Calculated properties

formula; case; theory; remark; principal ⁹¹Zr hyperfine value (smallest in size) [MHz]; principal ⁹¹Zr hyperfine value (middle in size) [MHz]; principal ⁹¹Zr hyperfine value (largest in size) [MHz]
monoclinic ZrO2; Mg–Y defect pair (Mg_Zr–Y_Zr), charge 0, spin 1/2, about C1 symmetry, nucleus: Zr with 7 O at 2.06 to 2.32 Å, 2.32 Å from the atom with the most spin; DFT-HSE06; "the isotropic part is numerically unsure by about 3 MHz; the isotropic part lacks core polarization"; 2.73; 4.24; 4.52